Calculated properties

* Pd13Mo3 (space group Amm2), point defect Pd_Mo^{×} (next to 1 Mo and 11 Pd), 32 atoms per supercell: r2SCAN meta-GGA DOS near E_F (about ±0.4 eV) 0.915 states/eV per atom
* RhMg2(10-10) surface (space group P-62m), 6.5 Å thick: rev-vdW-DF2 work function Φ 4.16 eV
* NbWIr6 (space group P-6m2): DFT (PBEsol) DOS near E_F (about ±0.4 eV) 0.462 states/eV per atom
* Ca2WO5 (space group C2), (001) surface, 21.5 Å film: DFT (PBEsol) electron affinity χ 2.03 eV
* Tl2MgSiSe4(100) surface (space group I-42m), 4.0 Å thick: HSE06 hybrid DFT electron affinity χ 4.66 eV
* Cd2PbSTe2(11-20) surface (space group P3m1), 4.7 Å thick: HSE06 hybrid DFT electron affinity χ 2.94 eV
* Pd5Ba (space group P6/mmm), point defect Ag_Pd (6-fold site), sublattice concentration 1/30: SevenNet-l3i5 (machine-learned potential) ΔE_sub -0.09 eV
* monoclinic diarsenic tritelluride, point defect W_As (6-fold site), sublattice concentration 1/12: optB86b-vdW (remark: doubtful: the moment doesn't fit the electron count, so bands are partly filled on this k-mesh) net μ_spin per cell 2.749 μ_B, maximum local spin moment 1.546 μ_B